We ran r²SCAN+U on a Ba1 F2 Mn1 O4 P1(12-1) slab (P2_1/c, #14) and found that its surface energy is 0.8 J/m2.
We ran r²SCAN+rVV10 on MgCd2Te3 (magnesium cadmium telluride) (Cc, #9) and found that its energy of formation is -0.7 eV/atom.
When an intermetallic Mn6Fe7(21-2) slab (P-1, #2) (slab: large) is calculated with RPBE, the adsorption energy of O by RPBE is -1.075 eV.
We ran optB86b-vdW on Hf1 S1 Se1 (P3m1, #156) and found that its density is 6.82 g/cm³ and its energy above competing phases is 1 meV/atom.
We ran DFT-r2SCAN on Hf5Se4 (hafnium selenide) (I4/m, #87) and found that its volume is 21 Å³/atom.
When Li3AlSiO5 (Pna21) is calculated with DFT-r2SCAN, the shear modulus is 58 GPa and the Young's modulus is 142 GPa.
We ran DFT-r2SCAN on intermetallic CsAu3In4 (Pnma, #62) (no spin) and found that its energy of formation is -0.3 eV/atom.
We ran DFT-HSE06 on BaAg2O2 (barium silver oxide) (I4_1/amd, #141) and found that its computed least direct gap is 3.07 eV.
When AgZn2AlSe4 (silver zinc aluminum selenide) (I-4, #82) is calculated with r²SCAN+rVV10, the volume is 23 Å³/atom.
We ran DFT-r2SCAN on the (10-10) surface of Ti2Mn3Si (P63/mmc) and found that its work function is 4.4 eV.
We ran r²SCAN, with HSE06's ε∞ on Nd2MnRhO6 (P21/c) and found that its highest vibration at Γ, with the longitudinal shift is 706 cm⁻¹.
When As1 Bi1 Se3 (Pnma, #62) is calculated with DFT-HSE06, the computed band gap is 0.9 eV.
When BiMnVO5 (bismuth manganese vanadium oxide) (P-1, #2) (transition: Néel) is calculated with HSE06 fit to orders (remark: from a doubtful fit), the mean-field Néel temperature by the fit to orders in HSE06 is 15 K, the Curie-Weiss temperature by the fit to orders in HSE06 is -6 K, the magnon bandwidth by the fit to orders in HSE06 is 2 meV and the magnon speed by the fit to orders in HSE06 is 0.8 km/s.
When Sc5Ga2Sb2 (scandium gallium antimonide) (Cmce, #64) is calculated with DFT-r2SCAN, the energy of formation is -0.9 eV/atom.
We ran r²SCAN+U on Cu2 Nb1 O8 Sr2 Y1 (P4/mmm, #123) and found that its density is 5.80 g/cm³ and its energy above competing phases is 45 meV/atom.
We ran DFT-r2SCAN on the (010) surface of NiInO3 (Pnma) and found that its surface energy is 1.6 J/m2.
We ran DFT-r2SCAN on a Sb16 Si7 Ti1 Zn8(100) slab (I-4, #82) and found that its surface energy is 0.6 J/m2.
When Pb4ZrTi3O12 (lead zirconium titanium oxide) (I4mm, #107) is calculated with DFT-r2SCAN, the elongation of the equilibrium shape is 1, the share of the equilibrium shape on its main form of face is 37 %, the mean surface energy of the equilibrium shape is 0.803 J/m² and the formation energy of a 5 nm particle is -2.483 eV per atom.
We ran DFT-r2SCAN on RbCu2VS4 (Ama2) and found that its net moment is 0.0 μB/atom.
We ran r²SCAN+rVV10 on BiOSe (I4/mmm) and found that its net moment is 0.0 μB/atom.
We ran DFT-r2SCAN on perovskite CaIrO3 and found that its elongation of the equilibrium shape is 1.04, its flatness of the equilibrium shape is 1.069, its share of the equilibrium shape on its main form of face is 29 %, its mean surface energy of the equilibrium shape is 1.43 J/m², its formation energy of a 5 nm particle is -1.731 eV per atom and its sphericity of the equilibrium shape is 0.94.
We ran r²SCAN+rVV10 on MgIn2SnAs4 (magnesium indium tin arsenide) (I-42m, #121) and found that its bulk modulus is 58 GPa.
When the (110) surface of Na2Sn2Se3 (sodium tin selenide) (I2_13, #199) is calculated with r²SCAN+rVV10, the surface energy is 0.4 J/m2.
We ran r²SCAN+U on a Fe8 O32 P7 V1(10-2) slab (P1, #1) and found that its surface energy is 0.5 J/m2.
We ran DFT-r2SCAN on interstitial S in C2 N1 Zr3 (P-3m1, #164) (remark: with the framework broken) and found that its binding energy of one added S atom is -3.36 eV.
We ran DFT-r2SCAN on an intermetallic MgAg3Au2(01-12) slab (R32, #155) and found that its surface energy is 1.1 J/m2.
We ran DFT-r2SCAN on a neutral Ni vacancy in L21 Ni2HfAl and found that its change of the net moment by a vacancy is 0.00 μB.
We ran DFT-r2SCAN on an Ag1 Ge16 O48 Sn7(001) slab (C2, #5) and found that its surface energy is 0.8 J/m2.
When the (01-12) surface of Li2Mg2Cu (R-3m) is calculated with DFT-r2SCAN, the work function is 3.0 eV.
We ran DFT-r2SCAN on the (010) surface of Zr3TiN4 (zirconium titanium nitride) (Cmmm, #65) and found that its surface energy is 1.6 J/m2.
When Rb2MoF8 (Pnma) is calculated with r²SCAN+rVV10, the net moment is 0.0 μB/atom.
When MgTi4N5 (magnesium titanium nitride) (R-3m, #166) is calculated with DFT-r2SCAN, the density is 4.95 g/cm³, the energy above competing phases is 8 meV/atom, the cohesive energy is 6.24 eV/atom and the states at Fermi level is 0.32 per eV per atom.